First-principles data

## Fe4TiSi3 (space group P4/mmm)
r2SCAN results
cell length a: 3.924 Å
unit cell dimension c: 5.551 Å

## dihafnium selenide, (0001) slab, about 12 Å thick, with Zr for the outermost Hf
r2SCAN results
near-Fermi-level density of states (DOS, window half-width ≈ 0.2 eV): 1.215 states/eV per atom

## Ag3AsS4 (space group Pmn21)
revTPSS results
calculated bandgap: 0.7 eV

## Zr3Ti5N8 (space group R-3m)
MS0 results
near-Fermi-level density of states (DOS, window half-width ≈ 0.4 eV): 0.379 states/eV per atom

## Pd3Cu5 (space group Cmmm), V_Pd[0] (next to 10 Cu and 2 Pd), 32-atom cell
r2SCAN results
mean radial displacement of the defect's first coordination shell (positive outward): -0.059 Å
largest displacement magnitude among host-lattice atoms: 0.114 Å

## PtGeTe (space group P213), (001) surface, 15.6 Å film
PBEsol results
E_vac − E_F: 4.8 eV

## Cu8In3Sn (space group Cm), N_i[0], 36-atom cell
r2SCAN results
near-Fermi-level density of states (DOS, window half-width ≈ 0.4 eV): 0.246 states/eV per atom

## MgCu5, (110) film, about 10 Å thick ({311} on the underlying cubic axes)
HSE06 results
calculated bandgap: 0.0 eV

## Zr2WTi2C5 (space group R3m), Al_Zr (site 1 of 2), 1 in 8
r2SCAN results
substitution energy E_sub: 3.1 eV

## TiTaC2 (space group P-3m1)
HSE06 results
remark: doubtful: it includes the strain energy of another functional's geometry
formation energy from the elements: -0.9 eV atom⁻¹

## NbCo4Ag (space group F-43m)
HSE06 results
remark: doubtful: it includes the strain energy of another functional's geometry
formation energy from the elements: 0.1 eV atom⁻¹

## Na2CdSiSe4 (space group I-4)
PBEsol results
bulk modulus B_0: 26 GPa

## Ag2SiTe3 (space group Cmc21), (010)-oriented surface, 11.4 Å film
r²SCAN+D3(BJ)+SOC results
remark: doubtful: it includes the strain energy of another functional's geometry
E_surf: 0.3 J m-2

## La4Te2SeS (space group P2/m)
HSEsol results
near-Fermi-level density of states (DOS, window half-width ≈ 0.4 eV): 0.359 states/eV per atom

## Cd3ZnS2Se2 (space group Amm2), (010)-oriented surface, 5.3 Å film
LDA results
ionization potential: 5.1 eV

## Al3In2GaN2As4 (space group Cm)
vdW-DF results
near-Fermi-level density of states (DOS, window half-width ≈ 0.4 eV): 0.166 states/eV per atom

## In4AlP2Sb3 (space group C2), (100) surface, 4.9 Å film
PBEsol+D3 results
E_vac − E_CBM: 4.3 eV

## In4GaAsSb4 (space group Imm2), (010)-oriented surface, 9.0 Å film
HISS results
ionization potential: 5.1 eV

## Pt2S3Se (space group C2/m), two-dimensional crystal, 2 layers
HSE06+D3 results
E_vac − E_CBM: 4.5 eV

## SrZn2F6 (space group C2/m), (010)-oriented surface, 8.0 Å film
PBEsol results
E_surf: 0.4 J m-2

## Y12In3Al (space group P4/mmm), Zn_In (site 2 of 2), 1 in 6
HSE06 results
remark: doubtful: it includes the strain energy of another functional's geometry
substitution energy E_sub: 1.1 eV

## Ba2AuZn3 (space group Fmmm), Cd_Au, 1 in 4
PBEsol+D3(BJ) results
near-Fermi-level density of states (DOS, window half-width ≈ 0.4 eV): 0.738 states/eV per atom

## Sc6GeS5 (space group C2/m), (010)-oriented surface, 16.5 Å film
HSE12s results
calculated bandgap: 0.0 eV

## ScZr12Al3 (space group P4/mmm), V_Zr[0] (site 1 of 5), 32-atom cell
PBEsol results
near-Fermi-level density of states (DOS, window half-width ≈ 0.4 eV): 1.079 states/eV per atom